Compound & Case & Theory & Remark & Quadrupole coupling C_Q of ²H [MHz] & Field-gradient asymmetry η \\
\hline
amorphous InGaZnO_x (In/Ga/Zn molar ratio 2/2/1) & H atom (of a hydroxyl; nearest O at 0.975 and 2.01 Å; its O has Ga at 1.90 Å (which has 4 O), In at 2.26 Å (5 O)) at interstitial H (charge -1; as a hydroxyl; nearest metals Ga at 2.3 Å, Ga at 2.8 Å, In at 2.9 Å, Zn at 2.9 Å and In at 3.3 Å) & r2SCAN meta-GGA & such values missed their lab check, which had only other elements; a learned potential made the glass; metals trap two of the electrons, and in HSE06 such forms are almost never as stable as charge +1; includes a lasting rearrangement of the glass & 0.271 & 0.10 \\
InGaZnO4 in the amorphous state & H atom (neighbours Ga at 1.59 Å (which has 4 O), Zn at 1.83 Å (4 O); nearest O at 2.43 and 2.43 Å) at interstitial H (charge -1; as H on metal; nearest metals Ga at 1.6 Å, Zn at 1.8 Å, Ga at 2.9 Å, In at 3.0 Å and Ga at 3.2 Å) & LAK on r2SCAN geometries & such values missed their lab check, which had only other elements; a learned potential made the glass; usually not the lowest form at this charge & 0.084 & 0.11 \\
a-InGaO (In:Ga = 3:1) & H atom (of a hydroxyl; nearest O at 0.973 and 2.29 Å; its O has In at 2.21 Å (which has 6 O), In at 2.25 Å (6 O), In at 2.41 Å (7 O)) at interstitial H (charge +1; as a hydroxyl; nearest metals In at 2.7 Å, In at 2.8 Å, In at 2.8 Å, Ga at 3.0 Å and In at 3.2 Å) & r2SCAN meta-GGA & such values missed their lab check, which had only other elements; a learned potential made the glass; includes a lasting rearrangement of the glass & 0.278 & 0.02 \\
amorphous In-Ga-Zn oxide (In:Ga:Zn = 2:1:3) & H atom (of a hydroxyl; nearest O at 0.974 and 2.93 Å; its O has Zn at 2.23 Å (which has 4 O), Zn at 2.28 Å (5 O), In at 2.35 Å (6 O), In at 2.44 Å (6 O)) at interstitial H (charge -1; as a hydroxyl; nearest metals Zn at 2.5 Å, Zn at 2.6 Å, In at 2.7 Å, In at 2.9 Å and Zn at 2.9 Å) & LAK on r2SCAN geometries & such values missed their lab check, which had only other elements; a learned potential made the glass; it may ionize in a larger cell; metals trap two of the electrons, and in HSE06 such forms are almost never as stable as charge +1 & 0.282 & 0.02 \\
amorphous InGaZnO_x (In/Ga/Zn molar ratio 1/3/2) & H atom (of a hydroxyl; nearest O at 0.993 and 1.66 Å; its O has Ga at 1.91 Å (which has 4 O), Ga at 1.95 Å (4 O)) at interstitial H (charge +1; as a hydroxyl; nearest metals Ga at 2.4 Å, Ga at 2.5 Å, Ga at 2.5 Å, Ga at 2.7 Å and In at 3.2 Å) & r2SCAN meta-GGA & such values missed their lab check, which had only other elements; a learned potential made the glass & 0.207 & 0.11 \\
amorphous In-Zn oxide (In:Zn = 2:1) & H atom (neighbours Zn at 1.63 Å (which has 3 O), In at 2.09 Å (5 O); nearest O at 2.49 and 2.63 Å) at interstitial H (charge -1; as H on metal; nearest metals Zn at 1.6 Å, In at 2.1 Å, In at 3.1 Å, In at 3.6 Å and Zn at 3.6 Å) & r2SCAN meta-GGA & such values missed their lab check, which had only other elements; a learned potential made the glass; usually not the lowest form at this charge & 0.054 & 0.40 \\
amorphous InGaZnO_x (In/Ga/Zn molar ratio 2/3/1) & H atom (neighbours Ga at 1.68 Å (which has 4 O), In at 1.97 Å (5 O); nearest O at 2.51 and 2.56 Å) at an O vacancy holding two H (charge +2; as one H on metal and a hydroxyl; the missing O was bonded to 1 In and 2 Ga; nearest metals Ga at 2.0 Å, In at 2.0 Å, Ga at 2.5 Å, Zn at 3.5 Å and Ga at 3.5 Å) & LAK on r2SCAN geometries & such values missed their lab check, which had only other elements; a learned potential made the glass & 0.067 & 0.25 \\
amorphous InGaZnO_x (In/Ga/Zn molar ratio 10/1/1) & H atom (of a hydroxyl; nearest O at 0.972 and 2.59 Å; its O has Zn at 2.06 Å (which has 4 O), In at 2.24 Å (6 O), In at 2.30 Å (6 O)) at interstitial H (charge -1; as a hydroxyl; nearest metals Zn at 2.5 Å, In at 2.6 Å, In at 2.7 Å, In at 3.4 Å and In at 3.6 Å) & r2SCAN meta-GGA & such values missed their lab check, which had only other elements; a learned potential made the glass; it may ionize in a larger cell; metals trap two of the electrons, and in HSE06 such forms are almost never as stable as charge +1; includes a lasting rearrangement of the glass & 0.286 & 0.02 \\